[HISS] O interstitial near the o-HfO2(100)/a-SiO2 interface, 1.2 Å deep in the amorphous SiO2 measured from interface #1, number of bonds: 2 to O for charge +2 e, 1 to Hf and 1 to Si for charge -2 e (remark: one site in one model; a metastable level in HSE06; the same calculation in HSE06 missed its lab check): transition level above valence band of orthorhombic HfO2 (0/-1) = 3.27 eV
[HISS] missing oxygen atom near the interface of o-HfO2(100) on a-Al2O3, depth 2.8 Å in o-HfO2 (from interface 2), 4-fold Hf-coordinated site (remark: one site in one model; a metastable level in HSE06; the same calculation in HSE06 missed its lab check): transition level above valence band of orthorhombic HfO2 (+1/0) = 4.37 eV